Computed values

A 2D sheet of monoclinic GaIn3Te2Se2 in No. 6 (2 layers) was studied in r2SCAN+D4+SOC, where its cleavage energy Ecl equals 0.20 J m⁻².
Within rVV10, a 2D sheet of orthorhombic ReMoS3Te in No. 31 (1 layer) is found to have a cleavage energy Ecl of 0.54 J m⁻².
A 2D sheet of orthorhombic InAuTe2 in No. 49 (2 layers) was studied in rVV10, where its cleavage energy Ecl equals 0.41 J m⁻².
Within HSE06+D3, a sheet of Re2SSe3 in P-1 (2 layers) is found to have a cleavage energy Ecl of 0.34 J m⁻².
A 2D sheet of monoclinic Ge2SnF8 in No. 12 (3 layers) was studied in r2SCAN+rVV10+SOC, where its cleavage energy Ecl equals 0.25 J m⁻².
Within SevenNet-0+D3(BJ) (machine-learned potential), a 2D sheet of monoclinic Ti2ZrHf2S10 in No. 12 (1 layer) is found to have a cleavage energy Ecl of 0.45 J m⁻².
Within rVV10, a sheet of Zr2TaSnSe8 in Pm (1 layer) is found to have a cleavage energy Ecl of 0.40 J m⁻².
A 2D sheet of rhombohedral SbInSeTe2 in No. 160 (2 layers) was studied in PET-OMAD-S+D3(BJ) (machine-learned potential), where its cleavage energy Ecl equals 0.77 J m⁻².
A 2D sheet of monoclinic NbZr2Te6 in No. 12 (2 layers) was studied in vdW-DF2, where its cleavage energy Ecl equals 0.25 J m⁻².
Within r2SCAN+rVV10+SOC, a sheet of 14H-PbI2 in P3m1 (2 layers) is found to have a cleavage energy Ecl of 0.19 J m⁻².
A sheet of HfP2O6F2 in P-3m1 (1 layer) was studied in HSE06+D3, where its cleavage energy Ecl equals 0.20 J m⁻².
Within rVV10, a 2D sheet of orthorhombic SnHfS4 in No. 26 (1 layer) is found to have a cleavage energy Ecl of 0.34 J m⁻².
A 2D sheet of monoclinic MoWZrS6 in No. 8 (1 layer) was studied in r2SCAN+rVV10, where its cleavage energy Ecl equals 0.36 J m⁻².
Within r2SCAN+D3(BJ), a 2D sheet of rhombohedral SbSeCl in No. 166 (5 layers) is found to have a cleavage energy Ecl of 0.26 J m⁻².
Within rev-vdW-DF2, a 2D sheet of monoclinic tritin tetraoxide in No. 14 (1 layer) is found to have a cleavage energy Ecl of 0.31 J m⁻².
A 2D sheet of 4H-cadmium dibromide (2 layers) was studied in DFT-LDA, where its cleavage energy Ecl equals 0.13 J m⁻².